Ir (space group Fm-3m, No. 225), isolated 1.09 nm thick (110) slab, thickness: 8 atomic layers, top-side adsorbate: ordered F at 9.5 atoms/nm², temperature: 300 K, transport direction: [001] by r2SCAN (remark: not checked against measurements; magnetic here, unlike the bulk, perhaps spuriously; functionals differ widely on its moments) -> width-normalised ballistic conductance for a chemical potential shift of -0.2 eV 11.5 G₀/nm, width-normalised ballistic conductance for a chemical potential shift of -0.1 eV 11.2 G₀/nm, width-normalised ballistic conductance for a chemical potential shift of +0.1 eV 11.9 G₀/nm, width-normalised ballistic conductance for a chemical potential shift of +0.2 eV 12.0 G₀/nm
CoSi2 (space group Fm-3m, No. 225), isolated 1.84 nm thick (111) slab, 18 atomic layers, Si termination top and bottom, bulk-truncated d_12(Si–Co) = 0.77 Å, ordered O adatoms (8.2 nm⁻²) on the top face only, 300 K, I ∥ [10-1] by r2SCAN (remark: not checked against measurements) -> width-normalized ballistic conductance 17.2 G₀/nm, G_ballistic/A 0.724 ×10¹⁵ S/m², per-area ballistic conductance ratio (G/A)/(G/A)_bulk 0.906, ratio of electrical conductivity to that of the bulk for a common constant relaxation time 0.651, ballistic conductance ratio G/G_clean (same crystallographic direction) 0.885